First-principles data

r²SCAN shifted to the HSE06 gap gives LiEuBS3 (Pnma, orthorhombic) an index of refraction for a-polarized light (589 nm) of 2.75, a real part of the refractive index for E ∥ b at 589 nm of 2.64 and a refractive index at 589 nm for light polarized along c of 2.90.
r²SCAN predicts that Rh4PdB2 (Ima2, orthorhombic) has a N_4d(E_F) of Rh in states/(eV·Rh atom) of 1.35, a N_4d(E_F) of Pd in states/(eV·Pd atom) of 0.60 and a N_2p(E_F) of B in states/(eV·B atom) of 0.076.
r²SCAN predicts that Mg8IrPd2 (Immm, orthorhombic) has a mean atomic volume of 18.0 A^3/atom.
HSE gives NaAg(BF4)2 (R-3, rhombohedral) a calculated band gap E_g of 6.14 eV.
r²SCAN+rVV10 gives Na2ReCl6 (R-3, rhombohedral) a magnitude of m_s(Re) with SOC of 1.80 μB.
r²SCAN predicts that Y6S5 (C2/m, monoclinic) has a ΔH_f of -2.07 eV atom⁻¹.
r²SCAN gives MgZrIrAl (F-43m, cubic) a splitting of the top two valence bands of 0.00 eV.
r²SCAN predicts that Tl2MgRh3F12 (R-3m, rhombohedral) has an electric field gradient V_zz at Tl of -0.75 ×10²¹ V/m², a thallium electric field gradient (EFG) asymmetry parameter of 0.00, an electric field gradient V_zz at Mg of 0.28 ×10²¹ V/m², a magnesium electric field gradient (EFG) asymmetry parameter of 0.00, an abs(C_Q) for Mg of 1.37 MHz and a maximum magnesium nuclear quadrupole resonance (NQR) frequency of 0.411 MHz.